Within DFT-HSE06, V<sub>N</sub>-Zr<sub>Al</sub> in wurtzite AlN (charge -1, spin 1/2, about Cs symmetry, nucleus: Al with 3 N at 1.91 to 1.95 Å, 2.75 Å from the atom with the most spin) (remark: the isotropic part lacks core polarization) is found to have a ²⁷Al isotropic hyperfine coupling constant of -46.6 MHz and an axial part b of the aluminum-27 hyperfine interaction (A∥ = A<sub>iso</sub> + 2b) of -2.56 MHz. Ga on Al's site next to Zr on Al's site in α-Al2O3 in R-3c (charge 0, spin 1/2, about C1 symmetry, nucleus: Al with 6 O at 1.80 to 2.00 Å, 3.25 Å from the atom with the most spin) was studied in DFT-HSE06 (remark: this charge is never the stable one; the isotropic part lacks core polarization), where its ²⁷Al isotropic hyperfine coupling constant equals 14.9 MHz and its axial part b of the aluminum-27 hyperfine interaction (A∥ = A<sub>iso</sub> + 2b) equals 0.80 MHz.